## Cu(001)/Pb-terminated tetragonal perovskite-type PbTiO<sub>3</sub>(100)
r2SCAN+rVV10 with HSE06 band edges results
n-type SBH: 1.17 eV

## TaC on diamond(111)
r2SCAN with HSE06 band edges results
remark: this method failed its lab check
n-type SBH: 4.61 eV
p-type SBH: 0.69 eV

## Si(111) with a ScB<sub>12</sub> overlayer
r2SCAN with HSE06 band edges results
remark: this method failed its lab check
n-type SBH: 0.08 eV
p-type SBH: 1.04 eV

## 1L phosphorene on an Au(110) electrode
r2SCAN+rVV10 with HSE06 band edges results
remark: this method failed a lab check: a barrier's change between two contacts, against spectra
n-type SBH: 0.447 eV
p-type SBH: 1.07 eV

## Nb<sub>2</sub>C(100)/tetragonal ZrO<sub>2</sub>(001)
r2SCAN+rVV10 with HSE06 band edges results
remark: this method failed a lab check: a barrier's change between two metals on one substrate
n-type SBH: 1.10 eV
p-type SBH: 4.60 eV

## Pd<sub>3</sub>Te<sub>2</sub>(110)/trigonal La<sub>2</sub>O<sub>3</sub>(0001)
r2SCAN+rVV10 with HSE06 band edges results
remark: this method failed a lab check: a barrier's change between two metals on one substrate
n-type SBH: 2.93 eV
p-type SBH: 2.35 eV

## amorphous Lu<sub>0.5</sub>Sr<sub>0.5</sub>O<sub>0.91</sub>N<sub>0.23</sub>/4H-SiC heterojunction
r2SCAN with hybrid band edges results
remark: a learned potential made the glass; this method failed a lab check: barrier for electrons
conduction band offset (Lu<sub>0.5</sub>Sr<sub>0.5</sub>O<sub>0.91</sub>N<sub>0.23</sub> relative to 4H-SiC): -0.124 eV

## Ti3Cu4 on diamond(110)
r2SCAN with HSE06 band edges results
remark: this method failed its lab check
n-type SBH: 4.37 eV
p-type SBH: 0.92 eV

## Fm-3m Rh(100) on Fm-3m TmN(100)
r2SCAN+rVV10 with HSE06 band edges results
remark: this method failed a lab check: a barrier's change between two metals on one substrate; 4f levels left out
n-type SBH: 0.22 eV
p-type SBH: 0.72 eV

## PtSi(100)/NdPO<sub>4</sub>(001)
r2SCAN+rVV10 with HSE06 band edges results
remark: this method failed a lab check: a barrier's change between two metals on one substrate; 4f levels left out
n-type SBH: 3.19 eV
p-type SBH: 4.33 eV

## I4/mmm WSi2(001) on Fm-3m Rb2TeCl6(100)
r2SCAN+rVV10 with HSE06 band edges results
remark: this method failed a lab check: a barrier's change between two metals on one substrate
n-type SBH: 1.03 eV
p-type SBH: 2.05 eV

## Zr<sub>5</sub>Al<sub>3</sub>C(10-11)/ZnTe(110)
r2SCAN+rVV10 with HSE06 band edges results
remark: this method failed a lab check: a barrier's change between two metals on one substrate
n-type SBH: 1.01 eV
p-type SBH: 1.03 eV

## Ti<sub>2</sub>AlC(0001)/hexagonal BN(0001)
r2SCAN+rVV10 with HSE06 band edges results
remark: this method failed a lab check: a barrier's change between two metals on one substrate
n-type SBH: 1.87 eV
p-type SBH: 3.65 eV

## Si(111) with an Y<sub>3</sub>Si<sub>5</sub> overlayer, with Zr segregation
r2SCAN with HSE06 band edges results
remark: this method failed its lab check
n-type SBH: 0.14 eV
p-type SBH: 0.98 eV

## P6/mmm MgB2(10-11) on Fm-3m CaF2(110)
r2SCAN+rVV10 with HSE06 band edges results
remark: this method failed a lab check: a barrier's change between two metals on one substrate
n-type SBH: 2.91 eV
p-type SBH: 6.58 eV

## BAs(110) with an YNi overlayer
r2SCAN with HSE06 band edges results
remark: this method failed its lab check
n-type SBH: 1.40 eV
p-type SBH: 0.36 eV

## ZnTe(001) with a HfW<sub>2</sub> overlayer
r2SCAN with HSE06 band edges results
remark: this method failed its lab check
n-type SBH: 1.31 eV
p-type SBH: 0.65 eV

## CdZnTe<sub>2</sub>(001) with a Tm overlayer
r2SCAN with HSE06 band edges results
remark: this method failed a lab check: a barrier's change between two contacts on one III–V crystal; this method failed a lab check: a barrier's change between two nitrides or other such compounds on Si or Ge; 4f levels left out
n-type SBH: 0.04 eV
p-type SBH: 1.44 eV

## CdS(10-10) with a Cd overlayer
r2SCAN with HSE06 band edges results
remark: this method failed a lab check: a barrier's change between two contacts on one III–V crystal; this method failed a lab check: a barrier's change between two nitrides or other such compounds on Si or Ge
n-type SBH: 0.34 eV
p-type SBH: 1.82 eV

## Ni(100)/CaO(100)
r2SCAN+rVV10 with HSE06 band edges results
remark: this method failed a lab check: a barrier's change between two metals on one substrate
n-type SBH: 2.12 eV
p-type SBH: 3.19 eV

## interstitial hydrogen segregated at the TiN(111)/Si(111) interface, 1.95×10¹⁴ per cm²
HSE06 hybrid DFT results
remark: another sort of site lies lower; an idealized interface; the same calculation in r2SCAN failed its lab check
Schottky barrier height for electrons: 0.36 eV
Φ<sub>Bp</sub>: 0.79 eV

## GaSb(001) with a CaAg overlayer
r2SCAN with HSE06 band edges results
remark: this method failed its lab check
n-type SBH: 0.20 eV
p-type SBH: 0.33 eV

## Ni<sub>2</sub>Si(001)/K<sub>2</sub>SO<sub>4</sub>(010)
r2SCAN+rVV10 with HSE06 band edges results
remark: this method failed a lab check: a barrier's change between two metals on one substrate
n-type SBH: 2.82 eV
p-type SBH: 4.76 eV

## GaN(10-10) with a CrB<sub>2</sub> overlayer
r2SCAN with HSE06 band edges results
remark: this method failed its lab check
n-type SBH: 0.94 eV
p-type SBH: 2.21 eV